Calculations on a substitutional platinum impurity at the silver site (Pt_{Ag}) (site 2 of 4) in Ag7Cu2 (space group P-3m1) (substituted fraction x = 1/28) with r2SCAN meta-GGA yield a length of lattice vector a of 2.858 Å, a lattice parameter c of 20.39 Å, a doped-site bond distance d_avg, averaged over the 12 nearest neighbours of 2.802 Å and an atomic volume change ΔΩ/Ω0 of -0.421 %.